Crystal	Case	Theory	Remark	Result
a-Ga-Zn-O (cation ratio Ga:Zn = 1:5)	O atom (bonded to 4 Zn at 1.89 to 2.10 Å), defect-free, quenched sample 1	HSE06 on r2SCAN geometries	such values missed their lab check; a learned potential made the glass; the sign means little, as η is near 1	¹⁷O C_Q -2.58 MHz
low-density a-InGaZnO4 (ρ = 5.24 g/cm³)	O atom (bonded to 2 In and 2 Zn; 3.82 Å from the defect) at interstitial H (charge -1; as H on metal; nearest metals Ga at 1.6 Å, Ga at 1.8 Å, Ga at 2.6 Å, Zn at 2.7 Å and Zn at 3.4 Å)	r²SCAN	such values missed their lab check; a learned potential made the glass; usually not the lowest form at this charge	¹⁷O C_Q 2.52 MHz; electric field gradient asymmetry parameter 0.19
amorphous In-Ga-Zn oxide (In:Ga:Zn = 5:1:3)	O atom (bonded to 3 In and 1 Zn at 1.93 to 2.21 Å), defect-free, quenched sample 1	HSE06 on r2SCAN geometries	such values missed their lab check; a learned potential made the glass	¹⁷O C_Q 3.07 MHz
amorphous In-Ga-Zn oxide (In:Ga:Zn = 2:1:1)	O atom (bonded to 3 In at 2.04 to 2.17 Å), defect-free, quenched sample 7	LAK on r2SCAN geometries	such values missed their lab check; a learned potential made the glass; the sign means little, as η is near 1	¹⁷O C_Q -4.51 MHz
a-In–Ga–Zn–O with cation ratio In:Ga:Zn = 1:1:4	O atom (bonded to 1 Ga and 2 Zn; 3.33 Å from the defect) at interstitial H (charge -1; as H on metal; nearest metals In at 1.8 Å, Ga at 2.4 Å, Zn at 2.6 Å, Zn at 2.7 Å and Ga at 3.3 Å)	r²SCAN	such values missed their lab check; a learned potential made the glass; usually not the lowest form at this charge	¹⁷O C_Q 5.42 MHz; electric field gradient asymmetry parameter 0.52
a-In–Ga–Zn–O with cation ratio In:Ga:Zn = 1:2:1	O atom (bonded to 1 In, 1 Ga and 1 Zn at 1.92 to 2.03 Å), defect-free, quenched sample 3	r²SCAN	such values missed their lab check; a learned potential made the glass	¹⁷O C_Q 3.58 MHz; electric field gradient asymmetry parameter 0.44
amorphous In-Ga oxide (In:Ga = 2:1)	O atom (bonded to 2 In and 1 Ga; 2.82 Å from the defect) at an O vacancy (charge +2; the missing O was bonded to 2 In and 2 Ga; nearest metals Ga at 2.2 Å, In at 2.6 Å, In at 2.7 Å, Ga at 2.7 Å and Ga at 3.4 Å)	HSE06 on r2SCAN geometries	such values missed their lab check; a learned potential made the glass; the sign means little, as η is near 1	¹⁷O C_Q 3.67 MHz
amorphous form of In2O3	O atom (bonded to 4 In; 3.48 Å from the defect) at interstitial H (charge -1; as a hydroxyl; nearest metals In at 2.9 Å, In at 2.9 Å, In at 2.9 Å, In at 3.0 Å and In at 3.0 Å)	HSE06 on r2SCAN geometries	such values missed their lab check; a learned potential made the glass; it may ionize in a larger cell; metals trap two of the electrons, and in HSE06 such forms are almost never as stable as charge +1; includes a lasting rearrangement of the glass	¹⁷O C_Q -2.05 MHz